First-principles data

2H-MoS2 in P63/mmc, vacancy of Mo next to interstitial H, 2H polytype, at the measured lattice, charge -3, atom: S with 1 H at 1.36 Å and 2 Mo at 2.43 Å, 1.4 Å from the defect by r2SCAN meta-GGA → Bader charge of S (ground state) -0.23 e, change in the Bader charge of S (from the perfect crystal) 0.39 e
gallium arsenide (GaAs), nearest-neighbor H_i–S_As pair, charge 0, atom: S with 3 Ga at 2.39 Å, part of the defect by r2SCAN meta-GGA → Bader charge of S (ground state) -0.85 e
Cu in Fm-3m, cleavage through a sheet of S on Cu sites in the (111) plane, 18.09 S per nm² or 1 per primitive cell of the plane, neutral cell, cut between atomic planes 2.06 Å apart, with S on the relaxed surface after cleaving by r2SCAN meta-GGA → Bader charge of S -0.15 e, shortest S-Cu distance 2.3 Å, height of S above the outermost host atom 2.30 Å
TaN in P-62m, interstitial S, most stable site, S takes a site of N and pushes that atom out, S next to 5 Ta and 6 N, host N displaced off the lattice sites by r2SCAN meta-GGA → Bader charge of S -1.18 e, Bader volume of S 14.3 Å³
aluminum nitride (AlN), nearest-neighbor S_N–Ga_Al pair, charge +1, atom: S with 3 Al at 2.20 to 2.26 Å and 1 Ga at 2.23 Å, part of the defect by r2SCAN meta-GGA → Bader charge of S (ground state) -1.52 e
zinc-blende GaP in F-43m, Mg on Ga's site next to S on P's site, charge 0, atom: S with 3 Ga at 2.41 Å and 1 Mg at 2.47 Å, part of the defect by r2SCAN meta-GGA → Bader charge of S (ground state) -1.03 e
added sulfur atom in amorphous TaN, in one cell, at the most stable site, with nearby atoms Ta 2.45, Ta 2.50, Ta 2.55, Ta 2.61, N 2.67, Ta 2.69, N 2.73, Ta 3.06 Å away by r2SCAN meta-GGA (remark: a most stable site has a host atom moved to another place, and a lower one may have been missed; a learned potential made the glass) → Bader charge of S -1.12 e, rough partial volume of S 14.4 Å³, largest displacement of a host atom (one of N) 3.52 Å
germanium (100) surface (2×1) whose dimers each carry one hydrogen atom and one SH group, with all the groups on the same side of the row, surface S atom (bonded to Ge, and to In of the adsorbate; accepting an H bond from S; 0.1 Å below the adsorbate-free surface's top heavy atom) beside the adsorbed product of the step S-H* + InMe3 → S-InMe2* + CH4, surface coverage 0.78 nm⁻² by r2SCAN on r2SCAN+rVV10 geometries (remark: the product may have lower forms) → Bader charge of S (ground state) -0.87 e, Bader charge of S (with the core hole, counting its charge) -0.55 e
HfO2(-111) (monoclinic, hydroxylated, 2.3 terminal OH + 2.3 bridging OH + 2.3 H2O per nm²), S atom (in SH; bonded to H, and to Hf of the surface; accepting 2 H bonds from O) of reacted H2S (split into SH (on Hf) and H (on O)), surface coverage 0.76 nm⁻² by r2SCAN on r2SCAN+rVV10 geometries (remark: other products may be lower) → Bader charge of S (ground state) -0.62 e, Bader charge of S (with the core hole, counting its charge) -0.33 e, adsorbate's gain of Bader electrons with the core hole (which overstates the charge transfer) 0.28
zincblende ZnS in F-43m, nearest-neighbor V_Zn–Ag_Zn pair, charge -1, atom: S with 1 S at 2.15 Å and 2 Zn at 2.38 Å, 1.8 Å from the defect by r2SCAN meta-GGA → Bader charge of S (ground state) -0.46 e, change in the Bader charge of S (from the perfect crystal) 0.48 e